| Crystal | Space group | System | Theory | Remark | top zone-centre optical mode [cm^-1] |
|---|---|---|---|---|---|
| In2Sb2SeSTe4 | P2/m | on the lattice of Bi2Sb2SeSTe4 | r2SCAN+D3(BJ) | without LO-TO splitting | 185 |
| BiAg$_3$ | Pmmn | - | MACE-MPA-0 (machine-learned potential) | without LO-TO splitting | 121 |
| CoRhFeSi | F-43m | - | DFT-PBEsol | without LO-TO splitting | 292 |
| ZnAgCuGeS$_4$ | I-4 | [110]–[001] shear strain: +3.38% | PET-OMAD-S (machine-learned potential) | without LO-TO splitting | 359 |
| ordered Pd$_2$Ge$_{0.5}$Si$_{0.5}$ | P4/mmm | - | MACE-MPA-0 (machine-learned potential) | without LO-TO splitting | 318 |
| InScK$_2$I$_4$Br$_2$ | P-1 | - | SevenNet-l3i5 (machine-learned potential) | without LO-TO splitting | 199 |
| Ba2SmZrO6 | C2/m | - | DFT-PBEsol | without LO-TO splitting | 703 |
| CrVMoTiC$_2$ | P4mm | - | HSEsol | without LO-TO splitting | 757 |
| AlB2-type zirconium diboride | - | [11-20]–[1-100] shear strain: +4.5% | DFT-PBEsol | without LO-TO splitting | 845 |
| PCl$_3$ (phosphorus trichloride) | P6$_3$ | pressure: 0.5 GPa | PET-MAD-S 1.6+D3(BJ) (machine-learned potential) | without LO-TO splitting | 511 |
| NiCu2 | P-3m1 | - | DFT (r2SCAN) | without LO-TO splitting | 262 |
| ZnSnO$_3$ (zinc metastannate) | C2/m | - | rigid-ion Morse (force field) | without LO-TO splitting | 786 |
| BiCrO$_3$ (bismuth chromite) | R3c | - | MACE-MPA-0 (machine-learned potential) | without LO-TO splitting | 690 |
| IrPdSi2 | Pmc21 | - | PET-OMat-S (machine-learned potential) | without LO-TO splitting | 411 |
| PdMg$_5$ | P4/mmm | - | hybrid DFT (HSE06) | without LO-TO splitting | 271 |
| RhHfAs | F-43m | cell parameters taken from TiRhAs | DFT (r2SCAN) | without LO-TO splitting | 253 |